First-principles data

dimerized Si(100)-(2×1) slab with one Si–OH and one Si–H bond per dimer (all Si–OH on the same side of the row), band of the symmetric Si-O stretch of O bonded to two Si (mixed with the symmetric Si-C stretch of CH3 bonded to Si; motion of the slab's own bonds; one mode per cell) at the reacting site after the step O-H* + SiMe3(NMe2) → O-SiMe3* + HNMe2, lateral cell size 1.2 nm² | DFT (PBEsol) (remark: the product may have lower forms) | avg. bond length (stretching bonds) 1.662 Å
amorphous SiO2 surface with 4.1 OH groups per nm², band of the O-H stretch of hydrogen-bonded OH bonded to Si (the lower in wavenumber of 2 such; one mode per cell) at the reacting site before the step O-SiHCl2* + H2O → O-SiHCl(OH)* + HCl (earlier: SiHCl3 binds at O-H and loses Cl as HCl), lateral cell size 1.5 nm² | r2SCAN+rVV10 (remark: one small patch, and a learned potential made the glass) | avg. bond length (stretching bonds) 0.979 Å | axial component of the bond's Cartesian interatomic force constant 40.6 eV/Å² | length of the H···O hydrogen bond 1.68 Å